{"compound": "BaGa2Se4", "space_group": "Cccm", "method": "DFT (r2SCAN)", "density [g/cm³]": 4.78, "energy above competing phases [meV/atom]": -47, "cohesive energy [eV/atom]": 3.83, "measured": "density 4.78 g/cm³ (SrAl2Se4 type, directly measured density)"}
{"compound": "GeMoN2S", "space_group": "P3m1", "method": "r2SCAN+rVV10", "density [g/cm³]": 5.72, "cohesive energy [eV/atom]": 5.09}
{"compound": "Cu3Fe5S8", "space_group": "Pmc2_1", "method": "DFT (r2SCAN)", "density [g/cm³]": 4.12, "energy above competing phases [meV/atom]": 2, "cohesive energy [eV/atom]": 4.22}
{"compound": "NaCuZrTe3", "space_group": "Pnma", "method": "r2SCAN+rVV10", "density [g/cm³]": 5.76, "energy above competing phases [meV/atom]": -8, "cohesive energy [eV/atom]": 4.00}
{"compound": "FeNiSi2", "space_group": "P2_1", "method": "DFT (r2SCAN)", "density [g/cm³]": 6.54, "cohesive energy [eV/atom]": 5.04, "states at Fermi level [per eV per atom]": 0.112}
{"compound": "Hf2Re", "space_group": "P63/mmc", "method": "DFT (PBE)", "density [g/cm³]": 15.50, "energy above competing phases [meV/atom]": 321, "cohesive energy [eV/atom]": 6.79, "states at Fermi level [per eV per atom]": 1.48}
{"compound": "TiPtGa", "space_group": "P6_3/mmc", "system": "no spin", "method": "DFT (r2SCAN)", "density [g/cm³]": 11.23, "cohesive energy [eV/atom]": 5.28, "states at Fermi level [per eV per atom]": 0.567}
{"compound": "Zr3Au2Al", "space_group": "Fd-3m", "method": "DFT (r2SCAN)", "density [g/cm³]": 9.77, "energy above competing phases [meV/atom]": 64, "cohesive energy [eV/atom]": 5.11, "states at Fermi level [per eV per atom]": 0.69}
{"compound": "NaAgBi", "space_group": "P-6m2", "method": "r2SCAN+rVV10", "density [g/cm³]": 7.66, "energy above competing phases [meV/atom]": 57, "cohesive energy [eV/atom]": 2.48, "states at Fermi level [per eV per atom]": 0.19}
{"compound": "TiSi", "space_group": "Pm-3m", "method": "DFT (PBE)", "density [g/cm³]": 4.18, "energy above competing phases [meV/atom]": 502, "cohesive energy [eV/atom]": 5.19, "states at Fermi level [per eV per atom]": 1.57, "measured": "TiSi (FeB type, Pnma): density 4.34 g/cm³"}
{"compound": "In2AlClF4", "space_group": "P4/mmm", "method": "r2SCAN+rVV10", "density [g/cm³]": 4.56, "energy above competing phases [meV/atom]": 48, "cohesive energy [eV/atom]": 4.37}
{"compound": "MnVO4", "space_group": "I4_1md", "method": "r2SCAN+U", "density [g/cm³]": 4.91, "energy above competing phases [meV/atom]": 33}